Crystal  Space group  System  Method  Result
Tl2Sb  I4/mmm  -  r²SCAN  ΔH_f 0.02 eV/atom
SnInCuTe4  I-4  -  HSE06  theoretical direct band gap 1.05 eV
cubic perovskite SrNbO3  Pm-3m  -  r²SCAN  minimum plasma frequency over polarization directions 4.81 eV; solar absorptance α_s (flat surface) 34 %; plasmonic quality factor −ε_1/ε_2 at 633 nm 5.26; reflectance at 633 nm 83 %; luminous transmittance in daylight (10 nm film) 97 %; polarised reflectance contrast ΔR at 633 nm 0 points
MoTeO5  P2_1  no spin  r2SCAN+rVV10  calculated density 4.92 g/cm³; crystal binding energy relative to isolated atoms 4.91 eV/atom
Ga2Pd3Ba  P6/mmm  -  r²SCAN  ΔH_f -0.77 eV/atom
Cd4Mn2Ba3Sb6  P-3m1  -  r2SCAN+rVV10  energy separation to the next band at the valence band maximum 0.00 eV; minimum CB to CB+1 separation ΔE_min around the CBM 0.00 eV; minimum splitting between the top two valence bands near the VBM 0.00 eV; magnitude of the exchange splitting of the conduction band edge 0.00 eV; splitting between the spin-up and spin-down valence band maxima 0.00 eV
Ba4AgPbP  P4/mmm  -  r²SCAN  ΔH_f -0.74 eV/atom
Al2CaTe4  I-4  -  r2SCAN+rVV10  min ω_opt(Γ) 55 1/cm; maximum zone-center phonon frequency with LO-TO splitting 360 1/cm
ZnKSb  P6_3/mmc  -  evGW0  theoretical band gap 1.49 eV
Ga2InSe3  C2/m  -  r²SCAN  theoretical Kane energy E_P of the lowest direct interband transition 1.98 eV; theoretical optical absorption edge minus bandgap 0.52 eV
HgIF  I212121  -  HSE06+D3  ΔH_f -0.85 eV/atom
NiYbH3  Pm-3m  -  the free ion's multiplets  μ_eff (free f ion, 300 K) 0.00 μB